Simulation summary

CeNi4Pb in F-43m; r2SCAN; net spin moment 0.1 Bohr magnetons per atom
K3Sb3O8 in P-3m1, #164; r2SCAN; net spin moment 0.0 Bohr magnetons per atom